Ti<sub>2</sub>OF<sub>5</sub> [#44], Sc<sub>Ti</sub>, 1 out of 8
functional: DFT-PBEsol
density of states within about 0.4 eV of the Fermi energy: 0.381 states/eV per atom
electron spin polarization in an energy window around E<sub>F</sub>: 57.86 %
total spin magnetic moment of the cell: 2.963 μ_B
largest atomic spin magnetic moment: 0.406 μ_B

Si4GeSn3 [Pmm2], Co substituting for Si (site 3 of 3), 1 in 16
functional: hybrid DFT (HSE06)
density of states within about 0.4 eV of the Fermi energy: 0.121 states/eV per atom

Al<sub>4</sub>CuNiCo<sub>2</sub> [#38]
functional: DFT (LDA)
density of states within about 0.4 eV of the Fermi energy: 0.501 states/eV per atom

Cu<sub>2</sub>Au [#194], C<sub>i</sub><sup>×</sup>, 36 atoms/cell
functional: DFT-PBEsol
density of states within about 0.4 eV of the Fermi energy: 0.325 states/eV per atom

SnCuAu<sub>2</sub> [#160], Zn<sub>Au</sub> (11-fold site), 12.5% Zn doping
functional: r²SCAN+SOC
density of states within about 0.4 eV of the Fermi energy: 0.331 states/eV per atom

A15 Nb3Pt [Pm-3n], Cr substituting for Nb, 1 in 24
functional: MS-PBEl
density of states within about 0.4 eV of the Fermi energy: 1.018 states/eV per atom
electron spin polarization in an energy window around E<sub>F</sub>: 3.00 %
total spin magnetic moment of the cell: 3.256 μ_B
largest atomic spin magnetic moment: 2.766 μ_B

Nb<sub>2</sub>ScBa<sub>3</sub>O<sub>9</sub> [#164]
functional: hybrid DFT (HSE06)
density of states within about 0.4 eV of the Fermi energy: 0.198 states/eV per atom

Al<sub>3</sub>AgNi<sub>2</sub> [#156], Ni<sub>Ag</sub><sup>×</sup>, 24 atoms/cell
functional: hybrid DFT (HSE06)
density of states within about 0.4 eV of the Fermi energy: 0.330 states/eV per atom

Zn<sub>3</sub>Au<sub>4</sub>Sc [#123], V<sub>Au</sub><sup>×</sup>, 32 atoms/cell
functional: hybrid DFT (HSE06)
density of states within about 0.4 eV of the Fermi energy: 0.310 states/eV per atom

ordered W<sub>0.5</sub>Mo<sub>4.5</sub>Ge<sub>2</sub>Si [#1]
functional: hybrid DFT (HSE06)
density of states within about 0.4 eV of the Fermi energy: 0.475 states/eV per atom

Cr<sub>4</sub>FeMgO<sub>8</sub> [#44], Fe<sub>Cr</sub><sup>×</sup> (site 2 of 2), 28 atoms/cell
functional: DFT (r2SCAN)
density of states within about 0.4 eV of the Fermi energy: 0.161 states/eV per atom
electron spin polarization in an energy window around E<sub>F</sub>: -35.27 %
total spin magnetic moment of the cell: 6.981 μ_B
largest atomic spin magnetic moment: 3.822 μ_B

Pd<sub>3</sub>Pt [#187]
functional: hybrid DFT (HSE06)
density of states within about 0.4 eV of the Fermi energy: 1.293 states/eV per atom

Pd<sub>2</sub>Sc<sub>2</sub>Ge<sub>3</sub> [#11], H<sub>i</sub><sup>×</sup>, 28 atoms/cell
functional: DFT (r2SCAN)
density of states within about 0.4 eV of the Fermi energy: 0.410 states/eV per atom

NbSr<sub>6</sub>O<sub>8</sub> [#139], Cl<sub>O</sub> (6-fold site), 1 out of 16
functional: DFT (r2SCAN)
density of states within about 0.4 eV of the Fermi energy: 0.446 states/eV per atom

ordered Ta<sub>0.5</sub>Nb<sub>0.5</sub>W<sub>3</sub> [#123], V<sub>Nb</sub><sup>×</sup>, 32 atoms/cell
functional: OFR2
density of states within about 0.4 eV of the Fermi energy: 0.549 states/eV per atom

CuPt<sub>3</sub>Sc<sub>2</sub>Si<sub>4</sub> [#115]
functional: hybrid DFT (HSE06)
density of states within about 0.4 eV of the Fermi energy: 0.369 states/eV per atom

ZnNiPd<sub>2</sub> [#225], V<sub>Zn</sub><sup>×</sup>, 32 atoms/cell
functional: r²SCAN+rVV10
remark: doubtful: the run may have ended in a false, metastable or unconverged electronic or spin state
density of states within about 0.4 eV of the Fermi energy: 0.778 states/eV per atom
electron spin polarization in an energy window around E<sub>F</sub>: -72.88 %
total spin magnetic moment of the cell: 8.096 μ_B
largest atomic spin magnetic moment: 0.913 μ_B

NbFeGe<sub>2</sub> [#129]
functional: DFT (r2SCAN)
density of states within about 0.4 eV of the Fermi energy: 0.372 states/eV per atom
electron spin polarization in an energy window around E<sub>F</sub>: -34.00 %
largest atomic spin magnetic moment: 2.873 μ_B

Sn4GeSi7 [P1]
functional: DFT-PBEsol
density of states within about 0.4 eV of the Fermi energy: 0.109 states/eV per atom

BaGe6 [P21/m]
functional: rev-vdW-DF2
density of states within about 0.4 eV of the Fermi energy: 0.338 states/eV per atom

AlZnCuCa [#160], V<sub>Al</sub><sup>×</sup>, 32 atoms/cell
functional: r²SCAN+D4
density of states within about 0.4 eV of the Fermi energy: 0.415 states/eV per atom

NbLa<sub>6</sub>O<sub>12</sub> [#148]
functional: DFT (r2SCAN)
density of states within about 0.4 eV of the Fermi energy: 0.864 states/eV per atom

Ga<sub>8</sub>InAg<sub>6</sub> [#148], Ag<sub>Ga</sub><sup>×</sup> (9-fold site), 30 atoms/cell
functional: DFT-PBEsol
remark: doubtful
density of states within about 0.4 eV of the Fermi energy: 0.295 states/eV per atom

Sn<sub>4</sub>PtRh<sub>3</sub>Ca<sub>2</sub> [#115]
functional: BEEF-vdW
density of states within about 0.4 eV of the Fermi energy: 0.578 states/eV per atom